Computed values

crystal & case & theory & remark & lower bound on log10 of the oxidized Co:SiOCH uptake-rate ratio at 150 °C & log10 of the oxidized-Co/SiOCH uptake rate ratio, upper limit, at 150 °C \\
\hline
wurtzite CoO(0001) with 5.7 bridging OH per nm² (a model of cobalt's native oxide) versus methylated amorphous SiO2 (a model of SiOCH), with 2.8 Si-CH3 and 1.4 OH per nm² & initial uptake of bis(ethylcyclopentadienyl)ruthenium after the inhibitor acetylacetone (enol) (100 Pa; a layer with a one-molecule gap in each cell wherever it stays), precursor at 10 Pa & transition-state theory on optB88-vdW//r2SCAN+rVV10 (no better than guessing on published processes) & r2SCAN+rVV10 missed its lab check on sticking probabilities; first steps on ideal surfaces, not a film's selectivity; one patch of a glass that a learned potential made; the limits are for a further step that takes 1 s or no time; the slab may have a lower form; this approach missed its lab check on selectivity; this method nearly closes the oxide's gap; uptake on SiOCH may be too high; uptake on oxidised Co is rough & 3.8 & 7.5 \\